Simulation summary

Bi₄O₄Se₃ (Amm2), Al at the Bi position by r2SCAN, against HSE06's band edges → acceptor level position above Ev 0.79 eV, deepest defect level measured from the nearest band edge 0.44 eV
Sr2PbV2O8 (R3m) by r2SCAN+U → formation energy from the elements -2.70 eV/atom